Task: estimate the r2SCAN+rVV10 result for Br6Li2Po [P-31m].
Answer: electron DOS effective mass 1.4 m_0, effective conduction band density of states (300 K) 4e+19 per cm³, energy separation between the two lowest conduction bands 0.06 eV, hole effective mass mp* 2.0 m_0, valence-band density-of-states effective mass 4.2 m_0 and effective density of states in the valence band at room temperature 2.2e+20 per cm³

Q: What does r2SCAN give for MoNa4O5 [I4]?
A: The electron DOS effective mass is 24 m_0, the effective conduction band density of states (300 K) is 2.9e+21 per cm³, the energy separation between the two lowest conduction bands is 0.24 eV, the hole effective mass mp* is 18 m_0, the valence-band density-of-states effective mass is 19 m_0 and the effective density of states in the valence band at room temperature is 2.1e+21 per cm³.

Task: estimate the r2SCAN+rVV10 result for AcIS [R-3m].
Answer: electron DOS effective mass 3.6 m_0, effective conduction band density of states (300 K) 1.7e+20 per cm³, energy separation between the two lowest conduction bands 0.95 eV, hole effective mass mp* 1.4 m_0, valence-band density-of-states effective mass 1.4 m_0 and effective density of states in the valence band at room temperature 4.3e+19 per cm³

Q: What does r2SCAN+U give for Cl6NaTlU [P-31c]?
A: The electron DOS effective mass is 17 m_0, the effective conduction band density of states (300 K) is 1.8e+21 per cm³, the energy separation to the next conduction band of the same spin is 0.00 eV, the separation between the spin-up and spin-down conduction band minima is 0.92 eV, the hole effective mass mp* is 14 m_0 and the valence-band density-of-states effective mass is 6.6 m_0.